First-principles data

Calculations on a phosphorus atom occupying a boron lattice site in AlB2-type ScB2 (1 out of 16) with PET-OMat-S (machine-learned potential) yield a substitution energy of -0.31 eV.